Crystal	System	Functional	Remark	Result
SiO2/Si0.75Ge0.25(001) interface with the Si0.75Ge0.25 strained to Si	Si dangling bond (backed by two Si and one Ge, a centre of the Pb family) with added O near the interface, d_int = 0.9 Å (in Si0.75Ge0.25, from interface #1)	r²SCAN	one site in one model; the site was built around H, so may be tight; a lower structure may be missing; the passivant also bonds to other atoms; includes a wider rearrangement of the stack; not checked against measurements	oxygen binding energy (positive when bound, relative to the free atom) for a charge-conserving reaction at q = +1 7.84 eV
Ge-Ge + O complex at a regular bond near the nitrided GeO2/Ge(001) interface	1.1 Å deep in Ge, measured from interface 2	r²SCAN	one site in one model; the defect moves or rebonds away from this site; not checked against measurements	oxygen binding energy (positive when bound, relative to the free atom) for a charge-conserving reaction at q = 0 5.10 eV; dissociation energy to release a free O atom with the Fermi level at the VBM of Ge (positive if bound) 5.10 eV; energy required to remove O as a free atom with EF at the center of the Ge bandgap 5.10 eV; E_bind (isolated O atom reference, EF = E_CBM(Ge), > 0 if bound) 5.10 eV
O-decorated As vacancy near the Al2O3 interface on the As-terminated In0.5Ga0.5As(001) surface	1.1 Å into the In0.5Ga0.5As from its upper (001) interface with Al2O3, arsenic-terminated (interface 1)	r²SCAN	one site in one model; not checked against measurements	oxygen binding energy (positive when bound, relative to the free atom) for a charge-conserving reaction at q = +1 6.45 eV; oxygen binding energy (positive when bound, relative to the free atom) for a charge-conserving reaction at q = 0 6.37 eV; binding energy (BE) relative to gas-phase atomic O (EF − E_VBM = 0 in In0.5Ga0.5As, positive means bound) 6.45 eV; binding energy relative to an isolated O atom with the Fermi level at midgap of In0.5Ga0.5As (positive = bound) 6.45 eV; E_bind(O) (isolated-atom reference, exothermic positive, EF = E_CBM of In0.5Ga0.5As) 6.45 eV
V_N–O complex near the Si(001)/Si3N4 interface	distance from interface 1 into the amorphous Si3N4: 0.3 Å	HISS	one site in one model; the carrier is trapped on other atoms nearby; the defect moves or rebonds away from this site; includes a wider rearrangement of the stack; its depth differs with its charge; not checked against measurements	energy required to remove O as a free atom with EF at the center of the Si bandgap 10.43 eV
a Si dangling bond (backed by two O and one Si) with added O near the interface of SiO2 on Si(001) (model 2)	0.9 Å into the amorphous SiO2 from interface 1	r²SCAN	one site in one model; a nearby site is lower; a lower state of another sort isn't counted; the site was built around H, so may be tight; a lower structure may be missing; the passivant also bonds to other atoms; not checked against measurements	oxygen binding energy (positive when bound, relative to the free atom) for a charge-conserving reaction at q = 0 6.93 eV; oxygen binding energy (positive when bound, relative to the free atom) for a charge-conserving reaction at q = -1 7.27 eV